At the r²SCAN+rVV10 level, a surface Ir atom (bonded to 9 Ir, and to O of the adsorbate; level with the adsorbate-free surface's top heavy atom; one of 3 alike) beside intact adsorbed Ir(acac)3 on clean Ir(111) (coverage 0.63 per nm²) shows a shortest Ir–Ir bond length of 2.62 Å, an Ir-Ir bond length (max) of 2.83 Å and a length of the Ir-O bond to the adsorbed species of 2.07 Å.